Calculated properties

trigonal Sc₂RhBr₂ (P3̄m1)
functional: r²SCAN+rVV10
formation enthalpy: -1.33 eV/atom

KNaTeS2 (Cmc21)
functional: r²SCAN+rVV10
formation enthalpy: -0.88 eV/atom

rhombohedral Ca₃Hg₄Po (R3m)
functional: r²SCAN
formation enthalpy: -0.76 eV/atom

BaTiCuAs2 (I-4m2)
functional: r²SCAN
formation enthalpy: -0.97 eV/atom

Sr2Rh2Ir3B4 (Fmmm)
functional: r²SCAN
formation enthalpy: -0.68 eV/atom

cubic ordered Ta₀.₅Nb₀.₅ (Pm3̄m)
functional: r²SCAN
formation enthalpy: 0.01 eV/atom

hexagonal Zr₆ReBi₂ (P6̄2m)
functional: GGA-PBEsol
formation enthalpy: -0.34 eV/atom

orthorhombic RhTe₃ (Pmma)
functional: r²SCAN+D4
formation enthalpy: -0.31 eV/atom

CdHfCl6 (P-31c)
functional: HSE06+D3
formation enthalpy: -1.78 eV/atom

orthorhombic WMo₂O₉ (Amm2)
functional: r²SCAN+D4
formation enthalpy: -2.11 eV/atom

orthorhombic BeB₂P₃ (Imm2)
functional: r²SCAN
formation enthalpy: -0.31 eV/atom

cubic TiMo (Pm3̄m)
functional: r²SCAN
formation enthalpy: 0.00 eV/atom